crystal  symmetry  case  method  result
FeCo4Mn  P6/mmm  -  r²SCAN  energy of formation 0.11 eV per atom
tetragonal GeSe2  I-42d, tetragonal  at 6 GPa  HSE06  volume 23.1 Å³ per atom
orthorhombic Ru6Pd5Ni  Immm, orthorhombic  -  PET-OMat-S (machine-learned potential)  volume 14.1 Å³ per atom
orthorhombic Ge3SeTe2  Pmmn, orthorhombic  biaxially strained by +1% in the (100) plane  GGA-PBEsol  energy relative to the unstrained cell 1.370 meV/atom; mean in-plane stress, positive in tension 1.022 GPa